DFT results

| Crystal | Case | Method | Remark | Common logarithm of the desorption rate coefficient k_des in s⁻¹ at 200 °C | Common logarithm of the desorption rate coefficient k_des in s⁻¹ at 300 °C | Common logarithm of the desorption rate coefficient k_des in s⁻¹ at 400 °C |
|---|---|---|---|---|---|---|
| TaI3 adsorbed on the Si-terminated TaSi2(10-12) surface | - | detailed balance with unit sticking on RPBE//rev-vdW-DF2 | the same calculation in rev-vdW-DF2 missed its lab check on binding energies; the surface itself rearranges | -17.3 | -11.0 | -6.6 |
| BHCl2 on Mo(321) | - | detailed balance with unit sticking on optB88-vdW//rev-vdW-DF2 | the same calculation in rev-vdW-DF2 missed its lab check on binding energies; some starts fell apart, so it may be short-lived | -8.0 | -3.6 | -0.6 |
| NHNH adsorbed on Cu(111) | - | detailed balance with unit sticking on rev-vdW-DF2 | this method missed its lab check on binding energies | 7.1 | 8.8 | 9.9 |
| CO2 on Pt(111) | - | detailed balance with unit sticking on optB88-vdW//rev-vdW-DF2 | the same calculation in rev-vdW-DF2 missed its lab check on binding energies | 11.8 | 12.0 | 12.2 |
| C2H2 on Ru(0001) | - | detailed balance with unit sticking on RPBE//rev-vdW-DF2 | the same calculation in rev-vdW-DF2 missed its lab check on binding energies | -8.7 | -4.2 | -1.1 |
| Al(CH3)F2 adsorbed on Rh(211) | - | detailed balance with unit sticking on rev-vdW-DF2 | this method missed its lab check on binding energies; some starts fell apart, so it may be short-lived | -2.3 | 1.0 | 3.3 |
| HF adsorbed on CoAl(110) exposing both Al and Co atoms | - | detailed balance with unit sticking on optB88-vdW//rev-vdW-DF2 | the same calculation in rev-vdW-DF2 missed its lab check on binding energies | 11.3 | 11.7 | 11.9 |
| SiCl3CH3 adsorbed on NiSi(111) exposing both Ni and Si atoms | - | detailed balance with unit sticking on rev-vdW-DF2 | this method missed its lab check on binding energies | 11.9 | 12.5 | 13.0 |
| atomic Cl adsorbed on Si-terminated MnP-type RhSi(011) (axes b < a < c) | - | detailed balance with unit sticking on optB88-vdW//rev-vdW-DF2 | the same calculation in rev-vdW-DF2 missed its lab check on binding energies | -24.2 | -17.5 | -12.8 |
| SiH4 adsorbed on CoSi(100) exposing both Co and Si atoms | - | detailed balance with unit sticking on optB88-vdW//rev-vdW-DF2 | the same calculation in rev-vdW-DF2 missed its lab check on binding energies | 6.0 | 7.7 | 8.9 |
| atomic F adsorbed on Al/Rh-terminated RhAl(110) | - | detailed balance with unit sticking on optB88-vdW//rev-vdW-DF2 | the same calculation in rev-vdW-DF2 missed its lab check on binding energies | -36.3 | -27.6 | -21.4 |
| SiCl3I on Si-terminated C54-TiSi2(111) | - | detailed balance with unit sticking on r2SCAN+rVV10//rev-vdW-DF2 | the same calculation in rev-vdW-DF2 missed its lab check on binding energies | 12.4 | 13.1 | 13.5 |
| AlH2F adsorbed on IrAl(110) exposing both Al and Ir atoms | - | detailed balance with unit sticking on optB88-vdW//rev-vdW-DF2 | the same calculation in rev-vdW-DF2 missed its lab check on binding energies; a bond is so stretched that an adsorbate may be little more than its pieces | -17.9 | -12.0 | -7.8 |
| CF2O adsorbed on Ir(211) | - | detailed balance with unit sticking on optB88-vdW//rev-vdW-DF2 | the same calculation in rev-vdW-DF2 missed its lab check on binding energies | 5.4 | 7.4 | 8.7 |
| Al(N(CH3)2)F2 adsorbed on Al-terminated γ-TiAl(110) | - | detailed balance with unit sticking on rev-vdW-DF2 | this method missed its lab check on binding energies | -7.8 | -3.3 | -0.2 |
| CH3Cl adsorbed on Ni-terminated δ-Ni2Si(100) (axes b < a < c) | - | detailed balance with unit sticking on rev-vdW-DF2 | this method missed its lab check on binding energies | 7.5 | 8.7 | 9.6 |
| CH3CN on Ni(111) | - | detailed balance with unit sticking on r2SCAN+rVV10//rev-vdW-DF2 | the same calculation in rev-vdW-DF2 missed its lab check on binding energies | -1.7 | 1.5 | 3.7 |
| Al(dmap)(CH3)2 adsorbed on Al/Ni-terminated NiAl(110) | dmap: 1-dimethylamino-2-propoxide | detailed balance with unit sticking on rev-vdW-DF2 | this method missed its lab check on binding energies | 3.8 | 6.3 | 8.0 |
| Sc(N(CH3)2)3 adsorbed on Sc/Si-terminated ScSi(010) (axes c < a < b) | - | detailed balance with unit sticking on optB88-vdW//rev-vdW-DF2 | the same calculation in rev-vdW-DF2 missed its lab check on binding energies; the program warned about an electronic state | -22.8 | -15.4 | -10.3 |
| Al(CH3CH(CH2)CH3)Cl2 fragment on the aluminum-terminated Al3Ti(110) surface | - | detailed balance with unit sticking on optB88-vdW//rev-vdW-DF2 | the same calculation in rev-vdW-DF2 missed its lab check on binding energies | -2.1 | 1.4 | 3.8 |
| N2 adsorbed on HfN(100) exposing both Hf and N atoms | - | detailed balance with unit sticking on rev-vdW-DF2 | this method missed its lab check on binding energies; the program warned about an electronic state | 8.0 | 9.2 | 9.9 |
| cyclo[C(CH2CH3)(SiCl3)CHCHCHCH] on Ru/Si-terminated RuSi(110) in the CsCl structure type | - | detailed balance with unit sticking on rev-vdW-DF2 | this method missed its lab check on binding energies | 9.2 | 10.9 | 12.1 |
| CpH adsorbed on Si-terminated ZrSi2(021) (axes c < a < b) | - | detailed balance with unit sticking on r2SCAN+rVV10//rev-vdW-DF2 | the same calculation in rev-vdW-DF2 missed its lab check on binding energies | 0.3 | 3.4 | 5.5 |
| AlH3(N(CH3)3) adsorbed on Al-terminated θ-CuAl2(001) | - | detailed balance with unit sticking on r2SCAN+rVV10//rev-vdW-DF2 | the same calculation in rev-vdW-DF2 missed its lab check on binding energies | -2.8 | 0.8 | 3.3 |